First-principles data

Q: What does MS1 give for AuAg₃S₂ (space group Ibam) (remark: doubtful: it includes the strain energy of another functional's geometry)?
A: The E_f is 0.01 eV per atom.

Task: estimate the DFT-HSE06 result for LiNbO3-type SnZnO₃.
Answer: E_f -1.62 eV per atom